{"compound": "fluorinated cubic Y2O3(111) (bixbyite structure, θ_F = 9.3 nm⁻²)", "system": "surface F atom (bonded to 3 Y; 0.3 Å below the surface's top heavy atom; one of 15 alike)", "method": "r2SCAN+rVV10", "remark": "one of several forms of this termination", "minimum F–Y bond length [Å]": 2.29, "longest F-Y bond distance [Å]": 2.46}